DFT results

RPBE//r2SCAN+rVV10 gives the reaction Hf(OCH3)3* + F* + Si(CH3)3(OCH3)(g) → Hf(OCH3)4* + SiF(CH3)3(g) at a top Hf atom (originally bonded to 6 F) on HfF4(-111) (1.78 nm² cell) (remark: not checked against measurements; a state may be metastable) a ΔE_rxn for the ligand-uptake step of 0.32 eV.
rev-vdW-DF2//r2SCAN+rVV10 gives the reaction Hf* + N2H4(g) → Hf(N2H4)* at a top Hf atom (originally bonded to 6 F; already out on the surface, 6.3 Å from its lattice site) on m-HfO2(-111) fluorinated to 18.3 F per nm² (after surface restructuring, in a cell of 1.31 nm²) (remark: not checked against measurements; the surface has many rebuilt forms, and lower ones may exist; the surface is metastable, as it has a lower form) a ΔE_rxn for the ligand-uptake step of -1.23 eV.
HSE06-D3(BJ)//r2SCAN+rVV10 gives the reaction Sn(OCH3)* + F* + CH3OH(g) → Sn(OCH3)2* + HF(g) at a top Sn atom (originally bonded to 6 F) on (001) surface of SnF4 (surface unit cell of 1.65 nm²) (remark: not checked against measurements) a ΔE_rxn for the ligand-uptake step of 0.20 eV.